We ran transition-state theory on HSE06-D3(BJ)//r2SCAN+rVV10 on the etch step (*Ge)GeI3 → *GeI + GeI2(g) (GeI2 leaving; once the site has reacted with 2 HI) on Ge(111) with every top Ge atom bearing a single H (1.25 nm² supercell) (remark: r2SCAN+rVV10 missed its lab check on barriers; the products lie above the transition state; the saddle may be that of another motion) and found that its log10[k(25 °C)/s⁻¹] for crossing the barrier is 1.8, its log10[k(250 °C)/s⁻¹] for crossing the barrier is 6.6 and its log10[k(600 °C)/s⁻¹] for crossing the barrier is 9.1.